Computed values

Ag substituting for Pt in MnPtGe in P-6m2 (1 in 12) was studied in r2SCAN, where its a equals 4.278 angstrom, its lattice parameter c equals 2.945 angstrom, its average nearest-neighbor distance at the 3-coordinate dopant site equals 2.525 angstrom and its ΔV/V (per-atom volumes) equals 0.586 %. Within PBEsol, the (010) surface plane of Pd<sub>2</sub>In in Pnma (6.3 Å slab) is found to have a density of states within about 0.2 eV of the Fermi energy of 0.479 states/eV per atom. Within r2SCAN, the point defect P<sub>i</sub><sup>0</sup> in ditantalum pentoxide (Ta<sub>2</sub>O<sub>5</sub>) in Cmmm (supercell of 28 atoms) is found to have a maximum host-atom displacement of 0.889 angstrom. A neutral Ni vacancy in ScNi4Zn in F-43m (24-atom cell) was studied in r2SCAN, where its density of states within about 0.4 eV of the Fermi energy equals 0.779 states/eV per atom. The (001) surface of La2GaTe in Cmcm (17.4 Å film) was studied in HSE06, where its WF equals 2.78 eV. Within PET-OMat-S (machine-learned potential), ZrTi<sub>6</sub>Ge<sub>4</sub> in R-3m is found to have an elastic constant C<sub>44</sub> of 51.96 GPa, a Hill-averaged Poisson ratio of 0.310, a longitudinal wave speed c<sub>L</sub> in a polycrystal of 5.634 km/s, an isotropic aggregate V<sub>S</sub> of 2.957 km/s and a Debye temperature Θ<sub>D</sub> from the average sound velocity of 385.5 K. Within PBEsol, a neutral Fe vacancy in ZrFe6Ge6 in P6/mmm (39-atom cell) (remark: not the ground state) is found to have a density of states within about 0.4 eV of the Fermi energy of 0.893 states/eV per atom, a spin polarisation in the vicinity of the Fermi level of -33.19 %, a net magnetic moment of the simulation cell (spin only) of 23.28 μ_B and a largest local magnetic moment (spin contribution) of 1.744 μ_B. GaAl<sub>2</sub>B<sub>2</sub>P<sub>4</sub>N in Imm2 was studied in r2SCAN, where its GaAl<sub>2</sub>B<sub>2</sub>N<sub>5</sub>–GaAl<sub>2</sub>B<sub>2</sub>P<sub>5</sub> mixing energy (Imm2 endmembers as reference) equals 159.0 meV/atom.